Simulation summary

InGaAl2P4 (space group Pmm2), Ru substituting for Ga, 1 in 4 | r²SCAN | lattice constant a 3.968 Å | unit cell dimension b 7.869 Å | c 5.514 Å | mean distance between the dopant and its 4 nearest neighbours 2.300 Å | ΔV/V (per-atom volumes) -0.566 %
hexagonal AsPd2Te (space group P-6m2), (11-20) surface plane, 6.0 Å slab | PBEsol | E_surf 0.71 J/m²
orthorhombic HK3OS4W (space group Pmn21), W-site Ta, 1 out of 4 | PBEsol (remark: doubtful: the smearing may have much effect on the result) | net spin magnetization integrated over the cell 0.926 Bohr magnetons | largest atomic spin magnetic moment 0.151 Bohr magnetons
Pd12Ag3Ge (space group P4/mmm), neutral Pd vacancy (site 1 of 5), 32-atom cell | r²SCAN | average nearest-neighbor outward relaxation at the defect site -0.022 Å | maximum host-atom displacement Δr_max 0.033 Å